Simulation summary

PET-MAD-S 1.6 (machine-learned potential) run on As2Ba2Be (space group No. 36) finished: Voigt–Reuss–Hill shear modulus = 20.75 GPa, E_Hill = 52.48 GPa, maximum phonon frequency at Γ (simulation cell) = 504.0 cm^-1, ν_VRH = 0.265, polycrystalline longitudinal sound velocity = 3.723 km s⁻¹, transverse acoustic velocity vT in polycrystalline form = 2.106 km s⁻¹
PET-OMAD-S (machine-learned potential) run on CuLaSe2 (space group No. 12) finished: Voigt–Reuss–Hill shear modulus = 11.87 GPa, E_Hill = 32.80 GPa, ν_VRH = 0.381, polycrystalline longitudinal sound velocity = 3.214 km s⁻¹, transverse acoustic velocity vT in polycrystalline form = 1.407 km s⁻¹, ΘD (elastic) = 161.9 K
GGA-PBEsol run on Ba2LuO6P (space group No. 225) finished: Voigt–Reuss–Hill shear modulus = 102.8 GPa, E_Hill = 256.8 GPa, C11 = 296.7 GPa, C12 = 107.0 GPa, C44 = 108.6 GPa
PET-OMat-S (machine-learned potential) run on MgRu2V (space group No. 123) finished: Voigt–Reuss–Hill shear modulus = 80.53 GPa, E_Hill = 206.1 GPa, C11 = 312.1 GPa, C12 = 110.1 GPa, C13 = 98.23 GPa, C33 = 201.7 GPa
SevenNet-l3i5 (machine-learned potential) run on AsGa4PSb2 (space group No. 115) finished: Voigt–Reuss–Hill shear modulus = 27.36 GPa, E_Hill = 70.30 GPa, C11 = 95.49 GPa, C12 = 30.28 GPa, C13 = 40.02 GPa, C33 = 78.58 GPa
SevenNet-l3i5 (machine-learned potential) run on O8SnZn6 (space group No. 225) finished: Voigt–Reuss–Hill shear modulus = 48.97 GPa, E_Hill = 131.5 GPa, C11 = 181.1 GPa, C12 = 117.7 GPa, C44 = 65.53 GPa, ν_VRH = 0.342
PET-OMat-S (machine-learned potential) run on Ca4NAsTe (space group Cmcm) finished: Voigt–Reuss–Hill shear modulus = 33.79 GPa, E_Hill = 82.56 GPa, ν_VRH = 0.222, polycrystalline longitudinal sound velocity = 5.142 km s⁻¹, transverse acoustic velocity vT in polycrystalline form = 3.075 km s⁻¹, ΘD (elastic) = 346.4 K
PET-OMat-S (machine-learned potential) run on Ga3B4As7 (space group R3m) finished: Voigt–Reuss–Hill shear modulus = 58.41 GPa, E_Hill = 143.3 GPa, C11 = 159.4 GPa, C12 = 41.55 GPa, C13 = 44.30 GPa, C33 = 213.8 GPa
MACE-MPA-0 (machine-learned potential) run on Cu2Eu3Mg2P4 (space group No. 164) finished: Voigt–Reuss–Hill shear modulus = 44.18 GPa, E_Hill = 108.3 GPa, C11 = 133.1 GPa, C12 = 41.98 GPa, C13 = 35.86 GPa, C33 = 104.3 GPa
SevenNet-l3i5 (machine-learned potential) run on HfMgNiPd (space group No. 35) finished: Voigt–Reuss–Hill shear modulus = 28.78 GPa, E_Hill = 77.48 GPa, maximum phonon frequency at Γ (simulation cell) = 215.4 cm^-1, energy of mixing ΔE_mix (reference states: MgHfPd2 and MgHfNi2, both in space group P4/mmm) = -0.079 meV atom⁻¹, ν_VRH = 0.346, polycrystalline longitudinal sound velocity = 3.697 km s⁻¹
vdW-DF-cx run on CaAgBi (space group F-43m) finished: Voigt–Reuss–Hill shear modulus = 24.12 GPa, E_Hill = 63.14 GPa, C11 = 80.66 GPa, C12 = 42.26 GPa, C44 = 28.09 GPa, ν_VRH = 0.309
PET-OMat-S (machine-learned potential) run on Cd5NiO6 (space group No. 12) finished: Voigt–Reuss–Hill shear modulus = 48.39 GPa, E_Hill = 129.1 GPa, ν_VRH = 0.335, polycrystalline longitudinal sound velocity = 5.039 km s⁻¹, transverse acoustic velocity vT in polycrystalline form = 2.513 km s⁻¹, ΘD (elastic) = 357.5 K
DFT-LDA run on CaSSeSn (space group No. 25) finished: Voigt–Reuss–Hill shear modulus = 30.14 GPa, E_Hill = 76.47 GPa, ν_VRH = 0.269, polycrystalline longitudinal sound velocity = 4.500 km s⁻¹, transverse acoustic velocity vT in polycrystalline form = 2.530 km s⁻¹, ΘD (elastic) = 291.4 K
MACE-MPA-0 (machine-learned potential) run on BHf3N (space group No. 160) finished: Voigt–Reuss–Hill shear modulus = 63.43 GPa, E_Hill = 164.8 GPa, C11 = 240.5 GPa, C12 = 79.16 GPa, C13 = 84.68 GPa, C33 = 254.8 GPa
PET-OMAD-S (machine-learned potential) run on AuCNb2 (space group No. 194) finished: Voigt–Reuss–Hill shear modulus = 73.52 GPa, E_Hill = 195.2 GPa, C11 = 277.4 GPa, C12 = 124.8 GPa, C13 = 148.7 GPa, C33 = 308.6 GPa
MACE-MPA-0 (machine-learned potential) run on B2Ru2Tb (space group No. 139) finished: Voigt–Reuss–Hill shear modulus = 50.82 GPa, E_Hill = 126.5 GPa, C11 = 210.8 GPa, C12 = 24.58 GPa, C13 = 28.78 GPa, C33 = 162.3 GPa
SevenNet-0 (machine-learned potential) run on AgF6K2Na (space group No. 225) (remark: doubtful: the cell is unstable against strain in DFT) finished: Voigt–Reuss–Hill shear modulus = 15.75 GPa, E_Hill = 41.16 GPa, C11 = 65.23 GPa, C12 = 20.51 GPa, C44 = 12.42 GPa, ν_VRH = 0.306
GGA-PBEsol run on TaNbCo2Si2 (space group P-4m2) finished: Voigt–Reuss–Hill shear modulus = 117.2 GPa, E_Hill = 297.2 GPa, C11 = 370.5 GPa, C12 = 135.1 GPa, C13 = 136.4 GPa
MACE-MPA-0 (machine-learned potential) run on Mg4S2SeTe (space group No. 121) finished: Voigt–Reuss–Hill shear modulus = 17.27 GPa, E_Hill = 46.23 GPa, C11 = 62.08 GPa, C12 = 42.09 GPa, C13 = 40.50 GPa, C33 = 59.05 GPa
PET-MAD-S 1.6+D3(BJ) (machine-learned potential) run on Ag2CdGeS3Se (space group No. 8) finished: Voigt–Reuss–Hill shear modulus = 13.54 GPa, E_Hill = 37.27 GPa, maximum phonon frequency at Γ (simulation cell) = 365.9 cm^-1, energy of mixing ΔE_mix (reference states: Ag2CdGeS4 and Ag2CdGeSe4, both in space group I-42m) = -0.221 meV atom⁻¹, ν_VRH = 0.376, polycrystalline longitudinal sound velocity = 3.641 km s⁻¹
EAM (force field) run on AgCu5Pt2 (space group No. 139) finished: Voigt–Reuss–Hill shear modulus = 40.91 GPa, E_Hill = 111.6 GPa, maximum phonon frequency at Γ (simulation cell) = 268.4 cm^-1, ν_VRH = 0.364, polycrystalline longitudinal sound velocity = 3.798 km s⁻¹, transverse acoustic velocity vT in polycrystalline form = 1.756 km s⁻¹
GGA-PBEsol run on Al2Ba3O9W (space group No. 164) finished: Voigt–Reuss–Hill shear modulus = 76.45 GPa, E_Hill = 197.1 GPa, C11 = 304.7 GPa, C12 = 100.3 GPa, C13 = 63.93 GPa
PET-OMAD-S (machine-learned potential) run on MgInAlSe2S2 (space group C2) finished: Voigt–Reuss–Hill shear modulus = 16.42 GPa, E_Hill = 42.26 GPa, maximum phonon frequency at Γ (simulation cell) = 432.8 cm^-1, energy of mixing ΔE_mix (reference states: MgInAlSe4 and MgInAlS4, both in space group I-4) = 2.290 meV atom⁻¹, ν_VRH = 0.287, polycrystalline longitudinal sound velocity = 3.864 km s⁻¹
MEAM (force field) run on FeMn2Ni (space group No. 25) finished: Voigt–Reuss–Hill shear modulus = 47.46 GPa, E_Hill = 129.2 GPa, ν_VRH = 0.361, polycrystalline longitudinal sound velocity = 5.279 km s⁻¹, transverse acoustic velocity vT in polycrystalline form = 2.464 km s⁻¹, ΘD (elastic) = 361.6 K
GGA-PBEsol run on CdCs2P2Zn (space group No. 187) finished: Voigt–Reuss–Hill shear modulus = 21.62 GPa, E_Hill = 53.69 GPa, C11 = 86.72 GPa, C12 = 32.17 GPa, C13 = 9.99 GPa
SevenNet-l3i5 (machine-learned potential) run on Ba2CaMgSe4 (space group No. 10) finished: Voigt–Reuss–Hill shear modulus = 18.39 GPa, E_Hill = 48.10 GPa, ν_VRH = 0.308, polycrystalline longitudinal sound velocity = 3.818 km s⁻¹, transverse acoustic velocity vT in polycrystalline form = 2.012 km s⁻¹, ΘD (elastic) = 215.7 K
PET-MAD-S 1.6 (machine-learned potential) run on Ta3TiW4 (space group No. 65) finished: Voigt–Reuss–Hill shear modulus = 50.13 GPa, E_Hill = 138.1 GPa, ν_VRH = 0.377, polycrystalline longitudinal sound velocity = 3.928 km s⁻¹, transverse acoustic velocity vT in polycrystalline form = 1.743 km s⁻¹, ΘD (elastic) = 229.2 K
GGA-PBEsol run on Al5GaN3P3 (space group No. 156) finished: Voigt–Reuss–Hill shear modulus = 57.68 GPa, E_Hill = 148.7 GPa, C11 = 190.4 GPa, C12 = 73.27 GPa, C13 = 75.05 GPa, C33 = 231.4 GPa
MACE-MPA-0 (machine-learned potential) run on Ir4NiAu (space group P4/mmm) finished: Voigt–Reuss–Hill shear modulus = 96.03 GPa, E_Hill = 256.9 GPa, C11 = 496.9 GPa, C12 = 157.8 GPa, C13 = 195.9 GPa, C33 = 318.5 GPa
PET-OMAD-S (machine-learned potential) run on AsCa2CsRbSb (space group No. 99) finished: Voigt–Reuss–Hill shear modulus = 10.55 GPa, E_Hill = 26.73 GPa, C11 = 39.59 GPa, C12 = 6.42 GPa, C13 = 12.84 GPa, C33 = 28.90 GPa
SevenNet-l3i5 (machine-learned potential) run on CdPSb (space group No. 24) finished: Voigt–Reuss–Hill shear modulus = 10.36 GPa, E_Hill = 27.52 GPa, ν_VRH = 0.328, polycrystalline longitudinal sound velocity = 2.758 km s⁻¹, transverse acoustic velocity vT in polycrystalline form = 1.395 km s⁻¹, ΘD (elastic) = 154.1 K
GGA-PBEsol run on Sn4AsIBr4 (space group Cm) finished: Voigt–Reuss–Hill shear modulus = 9.03 GPa, E_Hill = 23.08 GPa, maximum phonon frequency at Γ (simulation cell) = 158.0 cm^-1, energy of mixing ΔE_mix (reference states: Sn4AsI5 and Sn4AsBr5, both in space group C2/m) = 0.909 meV atom⁻¹, ν_VRH = 0.278, polycrystalline longitudinal sound velocity = 2.421 km s⁻¹